Q: What does DFT (PBEsol) give for CaZn3O4 (space group R-3m)?
A: The second-order elastic constant C33 is 263.0 GPa, the second-order elastic constant C44 is 56.37 GPa, the Poisson's ratio ν_H in the Hill approximation is 0.341, the longitudinal sound speed in the polycrystalline material is 6.401 km/s, the polycrystalline shear wave velocity is 3.145 km/s and the Debye temperature from elastic constants is 478.7 K.

Task: estimate the hybrid DFT (HSE06) result for C2GaO6Rb (space group No. 148).
Answer: second-order elastic constant C33 64.29 GPa, second-order elastic constant C44 17.82 GPa, Poisson's ratio ν_H in the Hill approximation 0.283, longitudinal sound speed in the polycrystalline material 5.337 km/s, polycrystalline shear wave velocity 2.937 km/s and Debye temperature from elastic constants 416.4 K

Task: estimate the GAM result for Ba2YSbO6 (space group R-3).
Answer: second-order elastic constant C33 222.9 GPa, second-order elastic constant C44 79.23 GPa, Poisson's ratio ν_H in the Hill approximation 0.245, longitudinal sound speed in the polycrystalline material 6.030 km/s, polycrystalline shear wave velocity 3.504 km/s and Debye temperature from elastic constants 464.9 K

Task: estimate the DFT (PBEsol) result for Ba2AuCuP2 (space group P-6m2).
Answer: second-order elastic constant C33 94.30 GPa, second-order elastic constant C44 35.86 GPa, Drude ħω_p (rms average over x, y and z) 2.196 eV, ħω_p,ab 2.526 eV, c-axis Drude plasma frequency 1.305 eV and orientationally averaged ρλ figure of merit 53.99 10⁻¹⁶ Ω m²

Task: estimate the DFT (PBEsol) result for Mg2PdY3 (space group No. 123).
Answer: second-order elastic constant C33 57.74 GPa, second-order elastic constant C44 30.28 GPa, Poisson's ratio ν_H in the Hill approximation 0.305, longitudinal sound speed in the polycrystalline material 4.277 km/s, polycrystalline shear wave velocity 2.267 km/s and Debye temperature from elastic constants 260.3 K

Q: What does DFT (r2SCAN) give for CMnN2 (space group No. 187)?
A: The second-order elastic constant C33 is 347.2 GPa, the second-order elastic constant C44 is 12.06 GPa, the maximum zone-centre phonon frequency ω_max of the modelled cell is 2232 cm⁻¹, the max. atomic spin moment m_s is 4.368 Bohr magnetons, the Poisson's ratio ν_H in the Hill approximation is 0.363 and the longitudinal sound speed in the polycrystalline material is 6.516 km/s.

Task: estimate the DFT (PBEsol) result for C2SiSnV4 (space group No. 187).
Answer: second-order elastic constant C33 313.0 GPa, second-order elastic constant C44 131.7 GPa, Poisson's ratio ν_H in the Hill approximation 0.267, longitudinal sound speed in the polycrystalline material 7.133 km/s, polycrystalline shear wave velocity 4.020 km/s and Debye temperature from elastic constants 580.9 K

Q: What does hybrid DFT (HSE06) give for AuPtW (space group No. 129)?
A: The second-order elastic constant C33 is 291.2 GPa, the second-order elastic constant C44 is 47.68 GPa, the Poisson's ratio ν_H in the Hill approximation is 0.378, the longitudinal sound speed in the polycrystalline material is 3.932 km/s, the polycrystalline shear wave velocity is 1.740 km/s and the Debye temperature from elastic constants is 231.5 K.

Q: What does DFT (PBEsol) give for Ca2AuO2Br (space group R-3m)?
A: The second-order elastic constant C33 is 112.5 GPa, the second-order elastic constant C44 is 17.04 GPa, the Poisson's ratio ν_H in the Hill approximation is 0.337, the longitudinal sound speed in the polycrystalline material is 4.087 km/s, the polycrystalline shear wave velocity is 2.028 km/s and the Debye temperature from elastic constants is 252.3 K.

Q: What does DFT (PBEsol) give for CaNi2Zn2 (space group No. 139)?
A: The second-order elastic constant C33 is 139.3 GPa, the second-order elastic constant C44 is 42.03 GPa, the Poisson's ratio ν_H in the Hill approximation is 0.345, the longitudinal sound speed in the polycrystalline material is 4.738 km/s, the polycrystalline shear wave velocity is 2.305 km/s and the Debye temperature from elastic constants is 306.8 K.

Task: estimate the DFT (PBEsol) result for Br6K2LaRb (space group No. 146).
Answer: second-order elastic constant C33 13.07 GPa, second-order elastic constant C44 4.56 GPa, Poisson's ratio ν_H in the Hill approximation 0.365, longitudinal sound speed in the polycrystalline material 2.314 km/s, polycrystalline shear wave velocity 1.067 km/s and Debye temperature from elastic constants 104.2 K

Task: estimate the DFT (PBEsol) result for CN4Nb2Ta3 (space group No. 187).
Answer: second-order elastic constant C33 827.1 GPa, second-order elastic constant C44 206.4 GPa, Poisson's ratio ν_H in the Hill approximation 0.228, longitudinal sound speed in the polycrystalline material 7.216 km/s, polycrystalline shear wave velocity 4.286 km/s and Debye temperature from elastic constants 640.1 K

Q: What does hybrid DFT (HSE06) give for BaCuGe2Ru (space group No. 119)?
A: The second-order elastic constant C33 is 62.41 GPa, the second-order elastic constant C44 is 42.02 GPa, the Poisson's ratio ν_H in the Hill approximation is 0.296, the longitudinal sound speed in the polycrystalline material is 3.790 km/s, the polycrystalline shear wave velocity is 2.040 km/s and the Debye temperature from elastic constants is 244.8 K.

Task: estimate the DFT (PBEsol) result for AlLiY4Zn2 (space group No. 166).
Answer: second-order elastic constant C33 116.0 GPa, second-order elastic constant C44 26.70 GPa, Poisson's ratio ν_H in the Hill approximation 0.263, longitudinal sound speed in the polycrystalline material 4.528 km/s, polycrystalline shear wave velocity 2.569 km/s and Debye temperature from elastic constants 300.7 K

Task: estimate the hybrid DFT (HSE06) result for BaY2O2 (space group I4/mmm).
Answer: second-order elastic constant C33 57.94 GPa, second-order elastic constant C44 7.67 GPa and Poisson's ratio ν_H in the Hill approximation 0.272

Q: What does r2SCAN+rVV10 give for Mo2S3Te3Zr (space group No. 156)?
A: The second-order elastic constant C33 is 41.69 GPa, the second-order elastic constant C44 is 14.00 GPa and the Poisson's ratio ν_H in the Hill approximation is 0.239.

Q: What does DFT (PBEsol) give for Ti4AuCu (space group P4/mmm)?
A: The second-order elastic constant C33 is 177.6 GPa, the second-order elastic constant C44 is 90.14 GPa, the Drude ħω_p (rms average over x, y and z) is 3.216 eV, the ħω_p,ab is 3.325 eV, the c-axis Drude plasma frequency is 2.987 eV and the orientationally averaged ρλ figure of merit is 16.93 10⁻¹⁶ Ω m².

Q: What does DFT (PBEsol) give for CuGe2LaNi (space group No. 119)?
A: The second-order elastic constant C33 is 169.0 GPa, the second-order elastic constant C44 is 43.43 GPa, the Drude ħω_p (rms average over x, y and z) is 5.053 eV, the ħω_p,ab is 4.564 eV, the c-axis Drude plasma frequency is 5.912 eV and the orientationally averaged ρλ figure of merit is 12.44 10⁻¹⁶ Ω m².

Q: What does DFT (PBEsol) give for Ca2ScTaO6 (space group P4/mmm)?
A: The second-order elastic constant C33 is 370.1 GPa, the second-order elastic constant C44 is 70.18 GPa, the Poisson's ratio ν_H in the Hill approximation is 0.269, the longitudinal sound speed in the polycrystalline material is 7.460 km/s, the polycrystalline shear wave velocity is 4.195 km/s and the Debye temperature from elastic constants is 593.8 K.

Q: What does DFT (PBEsol) give for Li2Na2SSe (space group No. 99)?
A: The second-order elastic constant C33 is 61.25 GPa, the second-order elastic constant C44 is 22.66 GPa, the Poisson's ratio ν_H in the Hill approximation is 0.229, the longitudinal sound speed in the polycrystalline material is 5.024 km/s, the polycrystalline shear wave velocity is 2.979 km/s and the Debye temperature from elastic constants is 372.1 K.

Task: estimate the HISS result for Bi2GeK2Sn (space group No. 156).
Answer: second-order elastic constant C33 34.82 GPa, second-order elastic constant C44 12.18 GPa, Poisson's ratio ν_H in the Hill approximation 0.242, longitudinal sound speed in the polycrystalline material 2.878 km/s, polycrystalline shear wave velocity 1.679 km/s and Debye temperature from elastic constants 167.4 K

Q: What does DFT (PBEsol) give for GeRuZn2 (space group No. 194)?
A: The second-order elastic constant C33 is 193.8 GPa, the second-order elastic constant C44 is 49.68 GPa, the Poisson's ratio ν_H in the Hill approximation is 0.342, the longitudinal sound speed in the polycrystalline material is 4.957 km/s, the polycrystalline shear wave velocity is 2.432 km/s and the Debye temperature from elastic constants is 328.8 K.

Task: estimate the DFT (PBEsol) result for Ag3AsS4 (space group I-42m).
Answer: second-order elastic constant C33 76.12 GPa, second-order elastic constant C44 18.23 GPa, Poisson's ratio ν_H in the Hill approximation 0.397, longitudinal sound speed in the polycrystalline material 4.098 km/s, polycrystalline shear wave velocity 1.692 km/s and Debye temperature from elastic constants 203.9 K

Q: What does DFT (PBEsol) give for Ru3Ir2Ag (space group P3m1)?
A: The second-order elastic constant C33 is 504.6 GPa, the second-order elastic constant C44 is 104.3 GPa, the Drude ħω_p (rms average over x, y and z) is 7.133 eV, the ħω_p,ab is 8.048 eV, the c-axis Drude plasma frequency is 4.805 eV and the orientationally averaged ρλ figure of merit is 5.677 10⁻¹⁶ Ω m².

Task: estimate the DFT (PBEsol) result for Al2CuIr (space group No. 186).
Answer: second-order elastic constant C33 238.1 GPa, second-order elastic constant C44 39.90 GPa, Poisson's ratio ν_H in the Hill approximation 0.341, longitudinal sound speed in the polycrystalline material 5.122 km/s, polycrystalline shear wave velocity 2.516 km/s and Debye temperature from elastic constants 345.7 K

Q: What does DFT (PBEsol) give for Cu3PY (space group No. 107)?
A: The second-order elastic constant C33 is 166.9 GPa, the second-order elastic constant C44 is 64.90 GPa, the Drude ħω_p (rms average over x, y and z) is 5.022 eV, the ħω_p,ab is 4.493 eV, the c-axis Drude plasma frequency is 5.941 eV and the orientationally averaged ρλ figure of merit is 12.50 10⁻¹⁶ Ω m².

Q: What does HISS give for CaIrN (space group No. 131) (remark: doubtful: it relaxed to a cell whose proportions differ from the given one's by over 8%)?
A: The second-order elastic constant C33 is 128.5 GPa, the second-order elastic constant C44 is 37.33 GPa, the Poisson's ratio ν_H in the Hill approximation is 0.283, the longitudinal sound speed in the polycrystalline material is 5.218 km/s, the polycrystalline shear wave velocity is 2.870 km/s and the Debye temperature from elastic constants is 373.9 K.

Task: estimate the hybrid DFT (HSE06) result for CuGeLu (space group No. 186).
Answer: second-order elastic constant C33 133.2 GPa, second-order elastic constant C44 79.71 GPa, Poisson's ratio ν_H in the Hill approximation 0.217, longitudinal sound speed in the polycrystalline material 4.433 km/s, polycrystalline shear wave velocity 2.666 km/s and Debye temperature from elastic constants 334.6 K

Task: estimate the DFT (PBEsol) result for AuCa2Pd3 (space group No. 166).
Answer: second-order elastic constant C33 190.1 GPa, second-order elastic constant C44 40.00 GPa, Drude ħω_p (rms average over x, y and z) 4.190 eV, ħω_p,ab 3.910 eV, c-axis Drude plasma frequency 4.699 eV and orientationally averaged ρλ figure of merit 15.91 10⁻¹⁶ Ω m²

Task: estimate the hybrid DFT (HSE06) result for CaScB4 (space group P6/mmm).
Answer: second-order elastic constant C33 346.9 GPa, second-order elastic constant C44 128.8 GPa, Poisson's ratio ν_H in the Hill approximation 0.127, longitudinal sound speed in the polycrystalline material 10.70 km/s, polycrystalline shear wave velocity 6.992 km/s and Debye temperature from elastic constants 1025 K

Q: What does DFT (PBEsol) give for Al2CaO6Sn (space group No. 146)?
A: The second-order elastic constant C33 is 252.2 GPa, the second-order elastic constant C44 is 86.03 GPa, the Poisson's ratio ν_H in the Hill approximation is 0.260, the longitudinal sound speed in the polycrystalline material is 7.707 km/s, the polycrystalline shear wave velocity is 4.389 km/s and the Debye temperature from elastic constants is 667.6 K.

Task: estimate the DFT (PBEsol) result for NbMoAs2 (space group P3m1).
Answer: second-order elastic constant C33 369.2 GPa, second-order elastic constant C44 188.6 GPa, Poisson's ratio ν_H in the Hill approximation 0.253, longitudinal sound speed in the polycrystalline material 6.232 km/s, polycrystalline shear wave velocity 3.584 km/s and Debye temperature from elastic constants 466.1 K